Calculations on a (001)-oriented ZnGaAlTe$_4$ surface (I$\bar{4}$, #82) (terminated by a half layer of Ga over 2 Te) with r2SCAN+rVV10 yield an average surface energy of 0.63 J m⁻², a surface LUMO depth below the bulk conduction band minimum of 0.42 eV and a mean direction-averaged surface stress (tensile positive) of 0.9 N/m.